Computed values

Mg5Zn3O8 (R-3m), Cd substituting for Zn (site 1 of 2), 11.1% Cd; HSE06; theoretical largest eigenvalue gap in the neighborhood of the Fermi level: 3.577 eV; theoretical energy of the lowest unoccupied state relative to the highest occupied state: 3.577 eV
Sb6S2Te7 (C2/m); HSE06; theoretical largest eigenvalue gap in the neighborhood of the Fermi level: 0.585 eV; theoretical energy of the lowest unoccupied state relative to the highest occupied state: 0.585 eV
Sn2O3 (C2/m), neutral Sn vacancy (3-fold site), 30-atom cell; r2SCAN+D3(BJ); theoretical largest eigenvalue gap in the neighborhood of the Fermi level: 1.327 eV; theoretical energy of the lowest unoccupied state relative to the highest occupied state: 0.000 eV
Rb2OsF2Br4 (C2/m); CAM-B3LYP; theoretical largest eigenvalue gap in the neighborhood of the Fermi level: 5.342 eV; theoretical energy of the lowest unoccupied state relative to the highest occupied state: 5.342 eV; largest single-site spin moment (m_max): 1.714 μ_B
BeAs2 (C2/c); HSE06; theoretical largest eigenvalue gap in the neighborhood of the Fermi level: 1.040 eV; theoretical energy of the lowest unoccupied state relative to the highest occupied state: 1.040 eV
VMoF6 (R-3), neutral Mo vacancy, 32-atom cell; HSE06; theoretical largest eigenvalue gap in the neighborhood of the Fermi level: 2.032 eV; theoretical energy of the lowest unoccupied state relative to the highest occupied state: 2.032 eV; total spin moment ms of the cell: 14 μ_B; largest single-site spin moment (m_max): 1.990 μ_B
trigonal potassium hexahydridosilicate, neutral Si vacancy, 54-atom cell; HSE06; theoretical largest eigenvalue gap in the neighborhood of the Fermi level: 2.614 eV; theoretical energy of the lowest unoccupied state relative to the highest occupied state: 2.614 eV
Pb3Zr2TiO9 (Cm), Ag-for-Pb substitution (7-fold site), 1 in 9; RS-DDH; theoretical largest eigenvalue gap in the neighborhood of the Fermi level: 2.887 eV; theoretical energy of the lowest unoccupied state relative to the highest occupied state: 1.475 eV; total spin moment ms of the cell: 1 μ_B; largest single-site spin moment (m_max): 0.313 μ_B
ordered HfSnS1.5Se2.5 (P3m1), Br-for-Se substitution (site 3 of 5), 1 in 15; DD-PBE0 (remark: doubtful); theoretical largest eigenvalue gap in the neighborhood of the Fermi level: 0.604 eV; total spin moment ms of the cell: 0.500 μ_B; largest single-site spin moment (m_max): 0.106 μ_B
In7FeSe8 (P3m1), close pair; r2SCAN+D3(BJ); theoretical largest eigenvalue gap in the neighborhood of the Fermi level: 0.323 eV
Cd3S2Te (Fdd2), Sb substituting for Te, 1 in 4; r2SCAN+D4; theoretical largest eigenvalue gap in the neighborhood of the Fermi level: 0.793 eV; theoretical energy of the lowest unoccupied state relative to the highest occupied state: 0.000 eV
rhombohedral barium titanate, Cr-for-Ti substitution, 1 in 9; r2SCAN; theoretical largest eigenvalue gap in the neighborhood of the Fermi level: 1.731 eV; theoretical energy of the lowest unoccupied state relative to the highest occupied state: 0.000 eV; vs experiment: undoped BaTiO3 (phase not stated): band gap = 3.41 eV (polycrystal, thermal gap extrapolated to 0 K from high-temperature redox enthalpies, high-temperature equilibrium conductivity)